First-principles data

compound & system & theory & remark & effective correlation energy U_eff at charge state 0 [eV] \\
\hline
Si DB with three O nearest neighbours near the Si(001)/SiO$_2$ interface (model #4) & 3.8 Å into the amorphous SiO2 from interface 1 & TASK & one site in one model; the same calculation in HSE06 missed its lab check & 1.28 \\